{"formula": "HfSn2", "sg": "Fddd", "xc": "r2SCAN", "states at the Fermi level per eV per atom of its element (Hf 5d)": 0.61, "states at the Fermi level per eV per atom of its element (Sn 5s)": 0.031, "states at the Fermi level per eV per atom of its element (Sn 5p)": 0.16}
{"formula": "Ca3Rh2Ge7", "sg": "Cmmm, orthorhombic", "xc": "r2SCAN", "states at the Fermi level per eV per atom of its element (Ca 3d)": 0.24, "states at the Fermi level per eV per atom of its element (Rh 4d)": 0.52, "states at the Fermi level per eV per atom of its element (Ge 4s)": 0.063, "states at the Fermi level per eV per atom of its element (Ge 4p)": 0.35}
{"formula": "RbFe2Cl8", "sg": "C2/m, monoclinic", "xc": "r2SCAN+U+rVV10", "states at the Fermi level per eV per atom of its element (Fe 3d)": 0.036, "states at the Fermi level per eV per atom of its element (Cl 3p)": 0.14}
{"formula": "Rb2Tl2RhO6", "sg": "C2/m", "xc": "r2SCAN", "states at the Fermi level per eV per atom of its element (Tl 6s)": 0.017, "states at the Fermi level per eV per atom of its element (Tl 6p)": 0.064, "states at the Fermi level per eV per atom of its element (Rh 4d)": 1.80, "states at the Fermi level per eV per atom of its element (O 2p)": 0.21}
{"formula": "Na2MgIrO4", "sg": "P2/m, monoclinic", "xc": "r2SCAN", "states at the Fermi level per eV per atom of its element (Ir 5d)": 1.32, "states at the Fermi level per eV per atom of its element (O 2p)": 0.23}
{"formula": "Mg6IrPt5", "sg": "Cmmm, orthorhombic", "xc": "r2SCAN", "states at the Fermi level per eV per atom of its element (Ir 5d)": 0.56, "states at the Fermi level per eV per atom of its element (Pt 5d)": 0.14}
{"formula": "La4PdSn8", "sg": "Pmm2, orthorhombic", "xc": "r2SCAN", "states at the Fermi level per eV per atom of its element (La 5d)": 0.44, "states at the Fermi level per eV per atom of its element (La 4f)": 0.064, "states at the Fermi level per eV per atom of its element (Pd 4d)": 0.17, "states at the Fermi level per eV per atom of its element (Sn 5s)": 0.024, "states at the Fermi level per eV per atom of its element (Sn 5p)": 0.29}
{"formula": "TiRh3Ge2", "sg": "P63/mmc, hexagonal", "xc": "r2SCAN", "states at the Fermi level per eV per atom of its element (Ti 3d)": 1.04, "states at the Fermi level per eV per atom of its element (Rh 4d)": 0.24, "states at the Fermi level per eV per atom of its element (Ge 4s)": 0.021, "states at the Fermi level per eV per atom of its element (Ge 4p)": 0.15}
{"formula": "CrMnRuGe", "sg": "F-43m", "xc": "r2SCAN", "states at the Fermi level per eV per atom of its element (Cr 3d)": 0.57, "states at the Fermi level per eV per atom of its element (Mn 3d)": 0.26, "states at the Fermi level per eV per atom of its element (Ru 4d)": 0.74, "states at the Fermi level per eV per atom of its element (Ge 4s)": 0.024, "states at the Fermi level per eV per atom of its element (Ge 4p)": 0.14}
{"formula": "Mn2Si", "sg": "Immm, orthorhombic", "xc": "r2SCAN", "states at the Fermi level per eV per atom of its element (Mn 3d)": 0.54, "states at the Fermi level per eV per atom of its element (Si 3p)": 0.13}
{"formula": "Y3Mg3Zn2Al", "sg": "P-62m", "xc": "r2SCAN", "states at the Fermi level per eV per atom of its element (Y 4d)": 1.40, "states at the Fermi level per eV per atom of its element (Zn 3d)": 0.013, "states at the Fermi level per eV per atom of its element (Al 3p)": 0.35}
{"formula": "La3GaGe", "sg": "Pmmn, orthorhombic", "xc": "r2SCAN", "states at the Fermi level per eV per atom of its element (La 5d)": 0.78, "states at the Fermi level per eV per atom of its element (La 4f)": 0.082, "states at the Fermi level per eV per atom of its element (Ga 4s)": 0.020, "states at the Fermi level per eV per atom of its element (Ga 4p)": 0.28, "states at the Fermi level per eV per atom of its element (Ge 4s)": 0.019, "states at the Fermi level per eV per atom of its element (Ge 4p)": 0.15}